RhNiIn2 (Fm-3m) | PET-OMat-S (machine-learned potential) | enthalpy of formation: -0.21 eV/atom
CuIn3P2Se2 (P-4m2) | PBEsol | enthalpy of formation: -0.30 eV/atom
AlAuAg3 (Cm, No. 8) | PBEsol | enthalpy of formation: -0.13 eV/atom
Ni2Cu4Ti2B (I4/mmm, No. 139) | SevenNet-l3i5 (machine-learned potential) | enthalpy of formation: -0.06 eV/atom
GaNb2 (I4/mmm, No. 139) | PBEsol | enthalpy of formation: -0.22 eV/atom
Au2Nb (I4/mmm, No. 139) | PET-OMAD-S (machine-learned potential) | enthalpy of formation: -0.12 eV/atom
Ag2WNbTa2 (Cmmm, No. 65) | r2SCAN+SOC | enthalpy of formation: 0.33 eV/atom
ordered GeSe0.5Te0.5 (R3m, No. 160) | rVV10 | enthalpy of formation: -0.15 eV/atom
In2AgSc (Fm-3m, No. 225) | HSE06 | enthalpy of formation: -0.23 eV/atom
AlInMgTe4 (I-4, No. 82) | SCAN (remark: doubtful: it includes the strain energy of another functional's geometry) | enthalpy of formation: -0.61 eV/atom
SrPt3Sn2 (P6/mmm) | optB88-vdW | enthalpy of formation: -0.63 eV/atom
Sn5C3Si2 (Cm, No. 8) | PBEsol | enthalpy of formation: 0.62 eV/atom
Rh2Cr (Cmcm, No. 63) | r2SCAN | enthalpy of formation: 0.00 eV/atom
InCuCd2S4 (I-42m, No. 121) | r2SCAN | enthalpy of formation: -0.73 eV/atom
Nb2Ti (Fd-3m, No. 227) | SevenNet-l3i5 (machine-learned potential) | enthalpy of formation: 0.24 eV/atom
Ga8PAs5Sb2 (R3m) | PET-OMAD-S+D3(BJ) (machine-learned potential) | enthalpy of formation: -0.20 eV/atom